Computed values

NaCl-type SrO(110) (7.2 Å thick) was studied in r²SCAN, where its electron affinity (EA) equals 1.0 eV. In the lab, SrO (Fm-3m) shows an electron affinity of 1 eV.

The (111) surface of L12 AgPt3 in Pm-3m (4.5 Å film) was studied in RPBE (remark: doubtful: it includes the strain energy of another functional's geometry), where its surface energy per unit area equals 0.9 J/m^2.

A nanosheet of Ga3TeSeS was studied in GGA-PBE, where its ionization potential (IP) equals 5.7 eV.

A substitutional Se impurity at the S site (Se_S) (next to 2 Hg and 2 Mn) in MnHg2S3 in I-4m2 (substitution level 1/12) was studied in GGA-PBEsol, where its energy of substitution equals 0.2 eV.

Ba2ZrTiO6 in Fm-3m was studied in GGA-PBE, where its formation enthalpy equals -3.2 eV/atom.

Within HSE, ordered SnS0.5Se0.5(11-20) in R-3m (8.3 Å thick) is found to have an electron affinity (EA) of 3.6 eV.

β-PtI2(010) in P2_1/c (12.8 Å thick) was studied in RPBE, where its ionization potential (IP) equals 5.4 eV.

The (001) surface of Ni3Al4 in C2/m (13.6 Å film) was studied in GGA-PBEsol (remark: doubtful), where its average DOS within approximately ±0.2 eV of the Fermi level equals 0.503 states/eV per atom.